Calculations on one triplet O2 molecule in amorphous Hf2Si2O5N2 (at one cell's lowest site, centred 2.35 Å from the nearest atom of the undisturbed glass, closest contact O to Hf 2.07 Å) with rev-vdW-DF2 on r²SCAN+rVV10 geometries (remark: not checked against measurements; a learned potential made the glass; the search can miss sites where the gas takes an electron or reacts; the gas is partly an ion, which semilocal DFT favours; some of the gas's spin passes to the glass) yield a solution energy (from the free gas, negative if bound) of 0.10 eV. Calculations on the band of the antisymmetric Hf-O stretch of OH bonded to two Hf (mixed with the bend of OH bonded to two Hf; symmetric Hf-O stretch of OH bonded to two Hf; 3 modes per cell) at the reacting site before the step O-H* + MoO2Cl2 → O-MoO2Cl* + HCl on OH-terminated monoclinic HfO₂(001) (7.6 bridging OH nm⁻²) (1.1 nm² surface cell) with rev-vdW-DF2 (remark: such values missed their lab check in r2SCAN+rVV10; less sure, as it couples to atoms that were held) yield a harmonic wavenumber (intensity-weighted mean) of 503 cm-1.